DFT results

Crystal; Symmetry; Case; measured; Theory; Remark; Calculated bandgap [eV]
pyrite-type SiN2; -; -; -; DD-PBE0; -; 6.98
Al2W2O7; C2/m; at 10 GPa; -; HSE06; doubtful; 0.57
SFWO (Sr2FeWO6); Fm-3m; spin-restricted; -; BEEF-vdW; -; 0.78
SnNS3; R-3; uniaxial strain ε = -3.6% along [11-20]; -; SOGGA; -; 0.00
Co10FeCu; Cm; -; -; PBEsol+DMFT; -; 0.00
Pb3SnTe4; C2/m; (001) biaxial strain, ε = +1%; -; r²SCAN; -; 0.72
cubic Laves phase TiCr2; -; uniaxial strain ε = -2.4% along [111]; -; r²SCAN; -; 0.00
NbMoO5; P4/nmm; -; -; HSE06; doubtful: a missing or small moment may come from starting with too little spin, or none; 0.00
silicon dioxide (SiO2); Cc; under +3% shear between [010] and [001]; unstrained SiO2 (phase not stated): band gap = 9.0 eV (300 K); GGA-PBEsol; -; 5.59
Zn5S3Se2; R3m; uniaxial strain ε = -1.5% along [0001]; -; mBJ; -; 3.04
OsGaO4; P21/c; +1% biaxial strain parallel to (100), zero out-of-plane strain; -; GGA-PBEsol; -; 0.00
Ce2AsCl2I; P4mm; uniaxial strain ε = +3% along [001]; -; GGA-PBEsol; -; 0.00